First-principles data

rhombohedral LaMo6Te8 (R-3, #148) by DFT (r2SCAN) → cell volume per atom 26 Å³/atom